{"formula": "MnAl6", "sg": "Cmcm", "case": "dilute Si solute", "xc": "r2SCAN", "remark": "it replaces Al", "ΔH_sol at saturation [eV]": 0.57, "ΔV on adding the solute [Å³ per solute atom]": -5.9}
{"formula": "nine-layer rhombohedral barium ruthenium trioxide", "case": "(101̄4) slab, 2 O termination above Ba, from the bulk band edges", "xc": "r2SCAN", "CBM depth below vacuum [eV]": 3.82}
{"formula": "Sr₂Mn₂O₅", "sg": "Pbam", "case": "(100) slab, O (out of SrO) termination above Mn, Sr (out of SrO) and O, from the bulk band edges", "xc": "r²SCAN+U", "valence band maximum below the vacuum level [eV]": 4.26}
{"formula": "ordered Hf₀.₅Zr₀.₅O₂", "sg": "Pc", "case": "pair made of a H interstitial and a Sr-on-Hf substitution, ordered arrangement of the alloy atoms", "xc": "r2SCAN", "remark": "the host may rearrange around Sr_Hf–H_i(+1)", "metastable (0/+1) CTL above the VBM [eV]": 0.29}
{"formula": "BaIr₂In₉", "sg": "P6/mmm", "case": "(112̄0) slab, 2 In termination above 2 In and BaIr₂In₃", "xc": "r2SCAN", "work function φ [eV]": 4.21}
{"formula": "GeSe2", "sg": "Fdd2", "case": "(111) surface, ending in Se over Se and 2 Se and, on the other side, ending in Se over Ge and Se", "xc": "r²SCAN+rVV10", "mean surface excess energy per unit area [J/m2]": 0.23, "mean surface stress (f_xx + f_yy)/2 (tension positive) [N/m]": 0.2}
{"formula": "Sr₂Pd₂In", "sg": "C2/c", "case": "(001) slab, half a plane of In termination above Sr", "xc": "r2SCAN", "work function φ [eV]": 2.86}
{"formula": "strontium titanium trioxide (SrTiO₃)", "sg": "P4mm", "case": "Ti vacancy, in the growth environment that most promotes this defect", "xc": "r²SCAN with HSE06 band edges", "remark": "further charges may be stable; By its imaginary polar vibration the perfect crystal would distort at 0 K, and these numbers are for the undistorted form", "defect formation energy E^f for a mid-gap Fermi level [eV]": 2.62}
{"formula": "corundum-type Mg₄Ta₂O₉", "sg": "P3̄c1", "case": "Mg vacancy, crystallographic site 4d, x/a = 1/3, y/b = 2/3, z/c = 0.02", "xc": "r²SCAN with HSE06 band edges", "(+1/+2) CTL above the VBM [eV]": 0.85, "(+1/+2) CTL below the CBM [eV]": 5.11, "(−2/−1) CTL above the VBM [eV]": 1.62, "(−2/−1) CTL below the CBM [eV]": 4.33}
{"formula": "cubic Laves phase LuFe₂", "case": "(111) slab, Lu termination above 3 Fe", "xc": "r2SCAN", "work function φ [eV]": 2.68}
{"formula": "aluminium nitride (AlN)", "case": "pair made of a Ca-on-Al substitution and a Ca-on-Al substitution", "xc": "HSE06", "remark": "shallow levels aren't counted", "maximum stable defect charge q [e]": 2, "lowest stable charge state [e]": -2}
{"formula": "RbYO₂", "sg": "R3̄m", "case": "Rb vacancy, in the growth environment that most promotes this defect", "xc": "r²SCAN with HSE06 band edges", "remark": "further charges may be stable", "defect formation energy E^f for a mid-gap Fermi level [eV]": -0.25}